Calculated properties

Ag2CaTeSe4 [Imma] | DFT (PBEsol) (remark: without LO-TO splitting) | highest phonon wavenumber at q = 0 (without LO–TO splitting): 221 cm^-1
Ta2PtAl3 intermetallic [P63/mmc] | DFT (PBEsol) (remark: without LO-TO splitting) | highest phonon wavenumber at q = 0 (without LO–TO splitting): 544 cm^-1
RbLiGeF6 [P312] | DFT-LDA (remark: without LO-TO splitting) | highest phonon wavenumber at q = 0 (without LO–TO splitting): 603 cm^-1
MgAuIn [F-43m] | MACE-MPA-0 (machine-learned potential) (remark: without LO-TO splitting) | highest phonon wavenumber at q = 0 (without LO–TO splitting): 177 cm^-1
palladium nickel phosphide (PdNiP) [P4/nmm] | MACE-MPA-0 (machine-learned potential) (remark: without LO-TO splitting) | highest phonon wavenumber at q = 0 (without LO–TO splitting): 414 cm^-1
Ta3V3Rh2 intermetallic [R32] | MACE-MPA-0 (machine-learned potential) (remark: without LO-TO splitting) | highest phonon wavenumber at q = 0 (without LO–TO splitting): 247 cm^-1
scandium iron aluminum germanide (Sc2FeAl4Ge2) [I4/mmm] | PET-OMat-S (machine-learned potential) (remark: without LO-TO splitting) | highest phonon wavenumber at q = 0 (without LO–TO splitting): 387 cm^-1
CuAl8 intermetallic [I4/mmm] | EAM (force field) (remark: without LO-TO splitting) | highest phonon wavenumber at q = 0 (without LO–TO splitting): 340 cm^-1
Zn3S2Te [P63mc] | DFT (PBEsol) (remark: without LO-TO splitting) | highest phonon wavenumber at q = 0 (without LO–TO splitting): 333 cm^-1
MgTiZn2 intermetallic [Fm-3m] | DFT (PBEsol) (remark: without LO-TO splitting) | highest phonon wavenumber at q = 0 (without LO–TO splitting): 275 cm^-1
TaFe2Pt intermetallic [I-4m2] | MACE-MPA-0 (machine-learned potential) (remark: without LO-TO splitting) | highest phonon wavenumber at q = 0 (without LO–TO splitting): 199 cm^-1
D022-Ni3Ti | DFT (PBEsol) (remark: without LO-TO splitting) | highest phonon wavenumber at q = 0 (without LO–TO splitting): 269 cm^-1
Ru2CoNi intermetallic [P-6m2] | DFT (PBEsol) (remark: without LO-TO splitting) | highest phonon wavenumber at q = 0 (without LO–TO splitting): 294 cm^-1
RuPtZnAl intermetallic [F-43m] | DFT (PBEsol) (remark: without LO-TO splitting) | highest phonon wavenumber at q = 0 (without LO–TO splitting): 305 cm^-1
Au8Ag3 intermetallic [C2/m] | PET-OMat-S (machine-learned potential) (remark: without LO-TO splitting) | highest phonon wavenumber at q = 0 (without LO–TO splitting): 140 cm^-1
CoPt3Ni2 intermetallic [Cmmm] | DFT (PBEsol) (remark: without LO-TO splitting) | highest phonon wavenumber at q = 0 (without LO–TO splitting): 256 cm^-1